First-principles data

[G₀W₀@r2SCAN] Ta₄SrO₁₁ (P6₃22): computed band gap by G0W0 = 5.46 eV
[G₀W₀@r2SCAN] TbNaSi₂O₆ (P1̄) (remark: 4f levels left out): computed band gap by G0W0 = 7.50 eV